- cubic diamond (carbon), Ge_{C}-Hᵢ, net spin moment: 1 μB for charge 0, 0 μB for charge -1, metastable defect configuration for charge 0: DD-r²SCAN (remark: the pair isn't bound at some charges; such values missed their lab check) FWHM at 0 K of the luminescence from electron capture by a centre of charge 0 0.28 eV, emission bandwidth at 0 K for hole capture by a center of charge -1 0.25 eV
- baddeleyite (zirconia), vanadium substitutional on Zr, total magnetic moment 0 μB for q = +1 and 1 μB for q = 0: r²SCAN (remark: the host also self-traps holes; such values missed their lab check) emission bandwidth at 0 K for hole capture by a center of charge 0 0.44 eV
- ordered Hf₀.₅Zr₀.₅O₂ [Pc], V_{O}-V_{O}, first O site with 2 Hf and 1 Zr neighbours (average 2.11 Å), second O site with 2 Hf and 2 Zr neighbours (average 2.19 Å), total moment 0 μB in the -2 charge state and 1 μB in the -3 state: DD-r²SCAN (remark: one charge is never the lowest (negative U); the host also self-traps holes; such values missed their lab check) emission bandwidth at 0 K for hole capture by a center of charge -3 0.48 eV
- 4H-silicon carbide [P6₃mc], Zn_{Si}, hexagonal (h) Si lattice site, total magnetic moment 2 μB in charge state 0 and 1 μB in charge state -1, metastable form for charges 0 and -1: DD-r²SCAN (remark: the spin is unsure; such values missed their lab check) emission bandwidth at 0 K for hole capture by a center of charge -1 0.33 eV
- monoclinic hafnium oxide [P2₁/c], V_{O}-Hᵢ, oxygen site having 3 hafnium neighbours, mean distance 2.08 Å, excess of spin-up over spin-down worth 1 μB at charge 0 and 0 μB at charge -1, charge -1 relaxed to a metastable form: HSE (remark: one charge is never the lowest (negative U); one vibration describes it poorly; the host also self-traps holes; such values missed their lab check) emission bandwidth at 0 K for hole capture by a center of charge -1 0.46 eV
- zinc-blende ZnS, V_{Zn}, total magnetic moment 1 μB for q = -1 and 0 μB for q = -2: HISS (remark: one charge is never the lowest (negative U); such values missed their lab check) FWHM at 0 K of the luminescence from electron capture by a centre of charge -1 0.27 eV, emission bandwidth at 0 K for hole capture by a center of charge -2 0.20 eV
- diamond cubic silicon, In_{Si}-Zn_{Si}, total magnetic moment 1 μB for q = 0 and 0 μB for q = -1: DD-r²SCAN (remark: depends on the cell's size; such values missed their lab check) FWHM at 0 K of the luminescence from electron capture by a centre of charge 0 0.08 eV, emission bandwidth at 0 K for hole capture by a center of charge -1 0.05 eV
- cubic cadmium telluride, Ti_{Cd}, total magnetic moment 1 μB for q = +1 and 2 μB for q = 0: HSE (remark: such values missed their lab check) FWHM at 0 K of the luminescence from electron capture by a centre of charge +1 0.15 eV, emission bandwidth at 0 K for hole capture by a center of charge 0 0.15 eV